Simulation summary

With LDA, we obtain for CaLaAg2Pb2 (P-3m1) a density of states within about 0.2 eV of the Fermi energy of 0.370 states/eV per atom.
With r2SCAN, we obtain for L12 Au$_3$Cu (+2% (110) biaxial strain, out-of-plane dimension fixed) (remark: doubtful) a density of states within about 0.2 eV of the Fermi energy of 0.324 states/eV per atom and an average Fermi velocity of 9.184 10⁵ m/s.